Computed values

Within r2SCAN+rVV10, hexagonal Sr (10-11) grown on cubic CsPbBr3 (100) is found to have a shortest distance across of 3.00 Å.
Within r2SCAN+rVV10 with HSE06 band edges, P63mc AlN(11-20) on Cm ScAl3N4(010) [wurtzite (11-20)] is found to have a valence offset (film less substrate) of -0.105 eV and a conduction offset (film less substrate) of 0.499 eV.
Within r2SCAN meta-GGA, orthorhombic MgGeN2 is found to have an electronic permittivity by r2SCAN of 4.63.
the Sn (100)–SrO (110) (rock salt type) interface was studied in r2SCAN+rVV10, where its spacing equals 2.51 Å.
Within r2SCAN+rVV10 with HSE06 band edges, Fm-3m SrO(100) on R-3m KLaO2(10-14) is found to have a valence offset (film less substrate) of -0.0747 eV and a conduction offset (film less substrate) of -0.430 eV.
Within r2SCAN+rVV10 with HSE06 band edges, anti-Ruddlesden–Popper Ca4Bi2O (001) on a P-AuBr (001) substrate is found to have a valence offset (film less substrate) of 2.07 eV and a conduction offset (film less substrate) of 0.490 eV.
amorphous SiO2/HfO2 with an oxide layer of 75% Ce and 25% Nb was studied in r2SCAN meta-GGA (remark: a learned potential made the glass), where its threshold shift equals -0.548 V, its added thickness equals 3.09 Å and its energy per cation from its crystalline oxide equals 0.404 eV.
a film of cubic LuPd (110) on cubic RuSi (110) was studied in r2SCAN+rVV10 with HSE06 band edges (remark: this method failed a lab check: a barrier's change between two metals on one substrate), where its electron barrier equals 0.453 eV and its hole barrier equals 0.243 eV.
Within r2SCAN meta-GGA, HfCuGe2 (P4/nmm) is found to have a formation energy of -0.41 eV per atom.
MoS2 on Sb2Te2Se was studied in r2SCAN+rVV10 with HSE06 band edges (remark: this method failed a lab check: barrier for holes), where its hole barrier from the lower sheet into the upper equals 0.974 eV.
scheelite-type ZrGeO4 (001) on a scheelite-type HfGeO4 (001) substrate was studied in r2SCAN+rVV10 with HSE06 band edges, where its valence offset (film less substrate) equals -0.0502 eV and its conduction offset (film less substrate) equals -0.471 eV.
Within r2SCAN+rVV10, pyroxene-type BiGaO3 (001) grown on cubic Si (110) is found to have a work of separation of 1.64 J/m², a shortest distance across of 1.69 Å and an interface dipole of -0.182 eV.